Q: What does PBEsol ΔSCF on r2SCAN+rVV10 geometries give for a surface Hf atom (bonded to 6 O, and to N of the adsorbate; 1.5 Å below the adsorbate-free surface's top heavy atom) beside intact adsorbed SiMe3(NMe2) on hydroxylated monoclinic HfO2(-111), with 2.3 terminal OH and 2.3 bridging OH per nm² (coverage 0.76 per nm²) (remark: its lab check passed, but had no case like this; less sure for a transition metal in a compound)?
A: The Hf 4f7/2 CLS relative to the substrate component is 0.19 eV.